{"compound": "amorphous In-Ga-Zn oxide (In:Ga:Zn = 5:1:6)", "system": "O atom (neighbours In at 2.03 Å (which has 5 O), In at 2.06 Å (5 O), In at 2.10 Å (5 O); 2.82 Å from the defect) at an O vacancy holding one H (charge +1; as H on metal; the missing O was bonded to 3 In; nearest metals In at 2.1 Å, In at 2.3 Å, In at 2.5 Å, Zn at 3.4 Å and In at 3.5 Å)", "method": "LAK ΔSCF on r2SCAN geometries", "remark": "not checked against measurements; a learned potential made the glass; without the cell's charged background, about 0.2 eV higher per unit of positive charge", "O 1s binding energy relative to the average for oxygen in the defect-free film [eV]": -0.17}